First-principles data

Compound, Case, Method, Remark, O 1s XPS binding energy shift (initial-state approximation) referenced to the mean of all O sites in the defect-free film [eV], Initial-state O 1s core-level shift (CLS) from the same atom's binding energy in the pristine structure [eV]
amorphous InGaZnO4, "O atom (bonded to 2 In and 1 Ga; 3.02 Å from the defect) at an O vacancy holding one H (charge +1; as H on metal; the missing O was bonded to 3 In and 1 Zn; nearest metals Zn at 1.9 Å, In at 2.0 Å, In at 2.4 Å, In at 2.4 Å and Ga at 3.5 Å)", r2SCAN, "not checked against measurements; a learned potential made the glass; without the cell's charged background, about 0.2 eV higher per unit of positive charge; with the core hole its sign may differ", -0.30, 0.09